Calculations on W at the Σ19 symmetric tilt grain boundary of bcc Mo with boundary plane (116) and tilt axis [1-10] (A = 0.61 nm² per solute) with RPBE (remark: the same calculation in r2SCAN missed its lab check) yield a segregation energy from a substitutional site in bulk Mo (negative if bound) (most stable site) of 0.00 eV.